DFT results

compound; space group; case; method; remark; result
Sc6IrO12; R-3; -; PBEsol; doubtful: two programs disagree under PBEsol; highest spin magnetic moment among all atomic sites 1.268 Bohr magnetons
Sc3PdGa2; P4/mmm; -; PBEsol; without LO-TO splitting; maximum zone-center phonon frequency (no LO-TO splitting) 255 cm⁻¹
YRhPt; Imma; neutral platinum-site vacancy (V_Pt), 36-atom cell, μi = μi(pure element); r²SCAN; -; energy of formation 3.04 eV
wolframite-type MgMoO4; -; cadmium-for-molybdenum substitution (Cd_Mo), 1 of 4 replaced; LDA; -; "cell spin magnetic moment 3.999 Bohr magnetons; highest spin magnetic moment among all atomic sites 0.686 Bohr magnetons"
TiTaSb; I4/mmm; (001) surface, 21.4 Å film; PBEsol; -; density of states within about 0.2 eV of the Fermi energy 0.762 states/eV per atom
CoIrRu16; C2/m; -; vdW-DF2; -; density of states within about 0.4 eV of the Fermi energy 1.125 states/eV per atom
ordered W0.2Mo0.8N; P-6m2; neutral nitrogen-site vacancy (V_N) (site 2 of 3), 40-atom cell, μi = μi(pure element); SOGGA; doubtful: it includes the strain energy of another functional's geometry; energy of formation 0.78 eV
MnRuRhSi; F-43m; -; v2-sregTM; -; "density of states within about 0.4 eV of the Fermi energy 0.497 states/eV per atom; spin polarisation of the electronic states near the Fermi level 93.87 %; highest spin magnetic moment among all atomic sites 3.326 Bohr magnetons"
InGa2AlP2As2; Fmm2; -; SevenNet-0 (machine-learned potential); -; bulk modulus B0 67 GPa
ordered Mg0.5Zn0.5Se; P-6m2; -; PBEsol; -; atomic volume 23.2 Å³/atom
InAl8(0 0 1); I4/mmm; d_slab = 4.0 Å; TASK; -; calculated E_gap 0.00 eV
Ba4SrTa4O15; P-3m1; -; HSE06; -; atomic volume 14.2 Å³/atom
Ta4V4Ga3Ge; P2/m; -; PBEsol; -; atomic volume 14.8 Å³/atom
MoSe3; Cmcm; -; r2SCAN+rVV10; -; calculated E_gap 0.00 eV
Ta2WGe3Si3; C2; neutral tantalum-site vacancy (V_Ta), 27-atom cell, μi = μi(pure element); MACE-MPA-0 (machine-learned potential); -; energy of formation 2.31 eV
MgRu2Sn2(1 0 0); P4/mbm; d_slab = 3.7 Å; HSE06; -; workfunction 4.52 eV
Pd3Au; I4/mmm; -; r²SCAN; -; atomic volume 15.6 Å³/atom
Ta4V2C3; P3m1; neutral O interstitial, 36-atom cell; mBEEF; -; density of states within about 0.4 eV of the Fermi energy 0.424 states/eV per atom
LaIrIn2; Cmcm; -; r2SCAN+SOC; doubtful: it includes the strain energy of another functional's geometry; ΔEf -0.69 eV atom⁻¹
TiRuO3(0 0 1); P21/m; d_slab = 13.4 Å; r²SCAN; -; conduction band minimum below the vacuum level 4.62 eV
Pb4MgS5; I4; -; r²SCAN; -; atomic volume 25.2 Å³/atom
Pt9ZnIn2; P4/mmm; gold-for-platinum substitution (Au_Pt) (site 1 of 4), 1 of 18 replaced; WC; -; density of states within about 0.4 eV of the Fermi energy 0.700 states/eV per atom
Hf3P; I-4; -; r²SCAN; -; density of states within about 0.4 eV of the Fermi energy 0.604 states/eV per atom
AlB2-type MoB2; -; chromium-for-molybdenum substitution (Cr_Mo), 1 of 8 replaced; rMS-RPBEl; -; "density of states within about 0.4 eV of the Fermi energy 0.494 states/eV per atom; spin polarisation of the electronic states near the Fermi level 10.93 %; highest spin magnetic moment among all atomic sites 2.490 Bohr magnetons"
ordered HfS0.5Te1.5; C2/m; neutral hafnium-site vacancy (V_Hf) (8-fold site), calculated in a cell of 36 atoms; r2SCAN+rVV10; -; density of states within about 0.4 eV of the Fermi energy 0.278 states/eV per atom
CsRbCd2Sb2; P-3m1; -; GW (G0W0 from r2SCAN); -; "calculated largest spacing between adjacent energy levels near the Fermi level 0.702 eV; calculated gap between the highest occupied and lowest unoccupied levels 0.702 eV"
KAlTi2O6; C2/c; -; HSE06; -; "a 9.120 angstrom; unit cell dimension b 11.48 angstrom; c 6.124 angstrom; volumetric mass density 2.886 g/cc; mean nearest-neighbour distance 1.876 angstrom; conventional-cell β 112.3 °"
MgRuGa; -; slab cut parallel to the (110) plane, thickness ≈ 14 Å, Al substituted for the outermost Ga; SG4; -; workfunction 4.22 eV
K2NaCdF6; I4/m; Hg substituting for Cd, 1 in 4; r²SCAN; -; density of states within about 0.4 eV of the Fermi energy 0.528 states/eV per atom
VSeSH; Pm; -; rev-vdW-DF2; doubtful; electron band mass 0.88 m₀
Cu3AsS4; P-43m; -; HSE06; -; density of states within about 0.4 eV of the Fermi energy 0.125 states/eV per atom
Pd3Au8; C2/m; -; PBEsol; -; atomic volume 16.3 Å³/atom